The (010) surface of Ca2FeReO6 in P21/c (11.1 Å film) was studied in r2SCAN meta-GGA (remark: doubtful: it includes the strain energy of another functional's geometry), where its surface energy σ equals 1.50 J/m².
Within PET-OMat-S (machine-learned potential), the (001) face of CsHg₂GaTe₄ in I222, No. 23 (film thickness 18.9 Å) is found to have a surface energy σ of 0.06 J/m².
The (100) face of Nb₂Mo in I4/mmm, No. 139 (film thickness 8.0 Å) was studied in DFT (PBEsol), where its surface energy σ equals 3.09 J/m².
The (010) face of MnCo₂ in Cmcm, No. 63 (film thickness 6.3 Å) was studied in PBEsol+SOC, where its surface energy σ equals 3.41 J/m².
Within PET-MAD-S 1.6+D3(BJ) (machine-learned potential), the (110) surface of Cu2HgGeS2Se2 in Fmm2 (5.6 Å film) is found to have a surface energy σ of 0.56 J/m².
The (010) surface of Cd3O2S in Cc (17.0 Å film) was studied in DFT (PBEsol), where its surface energy σ equals 0.56 J/m².
Within PET-OMat-S (machine-learned potential), the (101̄0) face of UIrSn in P6̄2m, No. 189 (film thickness 12.6 Å) is found to have a surface energy σ of 1.23 J/m².
The (010) face of Rb₂NaMnO₄ in P2₁/m, No. 11 (film thickness 11.9 Å) was studied in r2SCAN meta-GGA, where its surface energy σ equals 0.40 J/m².
The (110) surface of AgInSn in F-43m (11.7 Å film) was studied in WC, where its surface energy σ equals 0.69 J/m².
Within HISS, the (110) face of Nb₅Cr₄Al in P4/mmm, No. 123 (film thickness 8.8 Å) (remark: doubtful: it includes the strain energy of another functional's geometry) is found to have a surface energy σ of 2.87 J/m².
Within HSE06 hybrid DFT, the (001) surface of Ru5AuGa6 in Immm (12.7 Å film) (remark: doubtful: it includes the strain energy of another functional's geometry) is found to have a surface energy σ of 2.05 J/m².
The (110) surface of BaMg3 in Fm-3m (11.0 Å film) was studied in N12-SX (remark: doubtful: it includes the strain energy of another functional's geometry), where its surface energy σ equals 0.62 J/m².